Computed values

Q: What does VASP (PBEsol, Makov-Payne) give for three-coordinated O vacancy next to Sn and Nb dopants in the polar phase of HfO2 (Δμ(O) = −2 eV)?
A: The depth of the first electron is 2.82 eV, the optical depth of the first electron is 3.96 eV and the binding energy is -0.137 eV.